DFT results

* Ba3Ag2Si2 (C2/m): DFT (r2SCAN) orbital-resolved DOS at E_F for Ba 5d (eV⁻¹ per Ba atom) 0.62, orbital-resolved DOS at E_F for Ag 4d (eV⁻¹ per Ag atom) 0.050, orbital-resolved DOS at E_F for Si 3p (eV⁻¹ per Si atom) 0.93
* orthorhombic Mo6W3VNb2 (Immm): DFT (r2SCAN) orbital-resolved DOS at E_F for Nb 4d (eV⁻¹ per Nb atom) 0.33, orbital-resolved DOS at E_F for V 3d (eV⁻¹ per V atom) 0.52, orbital-resolved DOS at E_F for W 5d (eV⁻¹ per W atom) 0.29, orbital-resolved DOS at E_F for Mo 4d (eV⁻¹ per Mo atom) 0.36